rhombohedral CoRuF6 (R-3) was studied in r2SCAN+U, where its magnetization M equals 0.0 μB/atom.
MoMn4Ga (F-43m) was studied in r²SCAN, where its shortest Mn–Mn bond length equals 2.37 Å, its nearest-neighbour Mn–Ga distance equals 2.80 Å and its nearest-neighbour Mo–Mn distance equals 2.81 Å.
LiYbS2 (R-3m) was studied in r²SCAN, where its heat of formation equals -1.9 eV atom⁻¹.
monoclinic Y5TaN6 (C2/m) was studied in r²SCAN, where its spectral position of the reflectivity minimum equals 580 nm and its reflectance R(λ_dip) equals 4 %.
Within r²SCAN, recoil-free γ-ray resonance absorption by iron-57 in orthorhombic FeNiAl5 (Amm2) is found to have a mean isomer shift δ (vs. α-Fe) of 0.07 mm/s.
Within r²SCAN, NiRh5Ga4 (P4/mmm) is found to have an imaginary dielectric function ε2 (interband only) at 0.5 eV of 29, an imaginary dielectric function ε2 (interband only) at 0.75 eV of 23, an imaginary dielectric function ε2 (interband only) at 1 eV of 30, an imaginary dielectric function ε2 (interband only) at 1.25 eV of 27, an imaginary dielectric function ε2 (interband only) at 1.5 eV of 28 and an imaginary dielectric function ε2 (interband only) at 2 eV of 23.
MgZnZrO4 (Imma) was studied in r²SCAN, where its elastic modulus c11 equals 226 GPa, its elastic modulus c12 equals 80.9 GPa, its elastic modulus c13 equals 113 GPa, its elastic modulus c22 equals 336 GPa, its elastic modulus c23 equals 117 GPa and its elastic modulus c33 equals 210 GPa.
Within r²SCAN, cubic Pu2C3 (plutonium sesquicarbide) (I-43d) is found to have an absolute value of the spin moment μS at the Pu site (SOC included) of 4.12 Bohr magnetons.
CuPO3F·2H2O (P21/c) was studied in r2SCAN+rVV10, where its nearest-neighbour H–O distance equals 0.98 Å, its nearest-neighbour P–O distance equals 1.50 Å, its nearest-neighbour P–F distance equals 1.57 Å and its nearest-neighbour Cu–O distance equals 1.90 Å.
Within r2SCAN+U, orthorhombic RbBa2NpO5 (Immm) is found to have a highest spin moment in any atom-centred sphere of 1.84 Bohr magnetons.
Within r²SCAN, monoclinic La2YHfP4 (P2/m) is found to have a N(EF) with SOC of 0.22 per eV per atom and a cohesive energy including spin-orbit coupling of 5.63 eV atom⁻¹.
rhombohedral Ca2Ni16In (R3m) was studied in r²SCAN, where its average partial charge on calcium by Bader partitioning equals 1.36 e, its average partial charge on nickel by Bader partitioning equals -0.20 e and its average partial charge on indium by Bader partitioning equals 0.54 e.
orthorhombic Zr3BN (Cmcm) was studied in r²SCAN, where its reflectance at 450 nm equals 47 %, its reflectance at 550 nm equals 48 %, its reflectance at 633 nm equals 47 % and its reflectance at 650 nm equals 47 %.
triclinic CsPuHBr6 (P1) was studied in r2SCAN+rVV10 shifted to the HSE06 gap, where its theoretical absorption onset energy minus bandgap equals 0.06 eV, its threshold energy for direct absorption of 10 per micrometer equals 3.93 eV, its absorption coefficient at 589 nm from direct transitions equals 1.5 per μm and its ideal solar conversion efficiency of a 0.5 micron thick PV cell without phonon-assisted absorption equals 18.6 %.
Within r2SCAN+U, K2NpSnBr8 (P2/m) is found to have a magnetic polarization J of 0.075 T.
Within r2SCAN+rVV10, monoclinic C4H12Br4PtS2 (P2_1/c) is found to have an electron density-of-states effective mass of 2.2 m0, an effective density of states in the conduction band at 300 K of 8.2e+19 cm⁻³, an energy separation to the next conduction band of 0.19 eV, an effective mass of holes of 9.5 m0, a hole density-of-states effective mass of 11 m0 and a valence-band effective DOS at 300 K of 9.6e+20 cm⁻³.